Computed values

Q: What does r2SCAN with HSE06 band edges give for interstitial Al in Ca2Al2O5 [Fmmm] (in the growth that favours it most) (remark: further charges may be stable)?
A: The formation energy at the VBM for charge state +3 is -8.11 eV and the formation energy at the VBM for charge state +1 is 0.59 eV.

Task: estimate the r2SCAN with HSE06 band edges result for a Se atom occupying an As lattice site (Se_{As}) in Ba₃BO₃As [P6₃/mmc, #194] (in the growth that favours it most).
Answer: formation energy at the VBM for charge state +1 -1.30 eV and formation energy at the VBM for charge state 0 0.93 eV

Q: What does r2SCAN with HSE06 band edges give for a missing Ni atom (v_{Ni}) in half-Heusler BiNiSc (in the growth that favours it most)?
A: The formation energy at the VBM for charge state 0 is 0.37 eV.

Q: What does r2SCAN with HSE06 band edges give for antisite N on the Si sublattice (N_{Si}) in Ca₅Si₂N₆ [C2/m, #12] (site 4i at 0.35 0 0.93, in the growth that favours it most) (remark: further charges may be stable)?
A: The formation energy at the VBM for charge state +1 is 2.80 eV, the formation energy at the VBM for charge state 0 is 4.67 eV, the formation energy at the VBM for charge state -1 is 6.02 eV, the formation energy at the VBM for charge state -2 is 8.69 eV and the formation energy at the VBM for charge state -3 is 10.99 eV.

Q: What does r2SCAN with HSE06 band edges give for Na on Dy's site in Dy2O3 [Ia-3] (site 8a at 0 0 0, in the growth that favours it most) (remark: further charges may be stable)?
A: The formation energy at the VBM for charge state 0 is 4.05 eV, the formation energy at the VBM for charge state -1 is 4.39 eV and the formation energy at the VBM for charge state -2 is 5.87 eV.

Task: estimate the r2SCAN with HSE06 band edges result for a Li interstitial (Liᵢ) in AlLi₅O₄ [Pbca, #61] (in the growth that favours it most) (remark: further charges may be stable).
Answer: formation energy at the VBM for charge state +1 -3.93 eV

Q: What does r2SCAN with HSE06 band edges give for interstitial Li in ceria (CeO2) [Fm-3m] (in the growth that favours it most) (remark: further charges may be stable)?
A: The formation energy at the VBM for charge state +1 is -1.81 eV.

Task: estimate the r2SCAN+rVV10 with HSE06 band edges result for Se on Ge's site in β-GeSe2 [P21/c] (site 4e at 0.16 0.5 0.3, in the growth that favours it most) (remark: further charges may be stable).
Answer: formation energy at the VBM for charge state +2 0.39 eV, formation energy at the VBM for charge state +1 0.95 eV, formation energy at the VBM for charge state 0 1.36 eV, formation energy at the VBM for charge state -1 3.20 eV and formation energy at the VBM for charge state -2 4.93 eV

Q: What does r2SCAN+rVV10 with HSE06 band edges give for a Sr atom occupying an Ag lattice site (Sr_{Ag}) in AgK₅O₂S [P4/mmm, #123] (in the growth that favours it most)?
A: The formation energy at the VBM for charge state +1 is 0.09 eV, the formation energy at the VBM for charge state 0 is 2.00 eV and the formation energy at the VBM for charge state -1 is 4.97 eV.

Task: estimate the r2SCAN+rVV10 with HSE06 band edges result for Te on As's site in ZnInAsTe [R3m] (in the growth that favours it most).
Answer: formation energy at the VBM for charge state +1 -0.42 eV and formation energy at the VBM for charge state 0 0.59 eV

Q: What does r2SCAN+rVV10 with HSE06 band edges give for a P atom occupying a Se lattice site (P_{Se}) in InSiSe₃ [P3̄1m, #162] (in the growth that favours it most)?
A: The formation energy at the VBM for charge state +1 is 1.30 eV, the formation energy at the VBM for charge state 0 is 1.43 eV and the formation energy at the VBM for charge state -1 is 2.07 eV.

Q: What does r2SCAN with HSE06 band edges give for a F atom occupying an O lattice site (F_{O}) in α-GaPO₄ [P3₁21, #152] (site 6c at 0.13 0.73 0.8, in the growth that favours it most)?
A: The formation energy at the VBM for charge state +1 is -2.98 eV, the formation energy at the VBM for charge state 0 is 2.54 eV and the formation energy at the VBM for charge state -1 is 6.05 eV.